Computed values

Formula, Symmetry, Case, Theory, Work function [eV]
(110) Ir2ReO6 surface, "P4_2/mnm, No. 136", -, r²SCAN, 5.42
(0001) Cd2Al4Cr3Te12 surface, "P-3m1, No. 164", -, r2SCAN+rVV10, 5.05
(0001) Ta3In2C2 surface, "P-3m1, No. 164", -, r²SCAN, 4.15
(010) LaSi surface, "Cmcm, No. 63", -, GGA-PBEsol, 2.26
(110) Ga3TcN4 surface, "Pmn2_1, No. 31", -, r²SCAN, 4.98
Zr2O3, P-4m2, (100) surface, r²SCAN, 3.07
(104) MnFe3Al4 surface, "P4/mmm, No. 123", -, r²SCAN, 4.61
(221) CaAl3 surface, "Pm-3m, No. 221", -, r²SCAN, 3.63